DFT results

| formula | system | theory | remark | activation energy barrier (Ea) [eV] |
|---|---|---|---|---|
| otherwise clean Si(001)-2×1 with rebonded SB steps | reaction CH3* + H* → CH4(g) (recombinative desorption) at two neighbouring rebonded atoms at a step's foot (Si-CH3 and Si-H), 4.73 nm² cell | HSE06-D3(BJ)//r2SCAN+rVV10 | r2SCAN+rVV10 missed its lab check on barriers; a structure isn't fully relaxed; its electronic state is in doubt; the steps were kept buckled, though a level form with spins is lower in some methods | 2.87 |